DFT results

HSE06 gives a complex of an interstitial hydrogen atom and a tantalum atom occupying a hafnium lattice site (H_i–Ta_Hf) in monoclinic HfO2 (#14) (charge +1, spin 1/2, about C1 symmetry, nucleus: O with 1 H at 1.91 Å, 1 Ta at 2.06 Å and 2 Hf at 2.08 to 2.14 Å, 2.06 Å from the atom with the most spin) (remark: this charge is never the stable one) a principal ¹⁷O hyperfine value (smallest in size) of -4.29 MHz, a principal ¹⁷O hyperfine value (middle in size) of 6.59 MHz, a principal ¹⁷O hyperfine value (largest in size) of 8.32 MHz and a core-polarization part of the isotropic ¹⁷O hyperfine coupling of 1.19 MHz.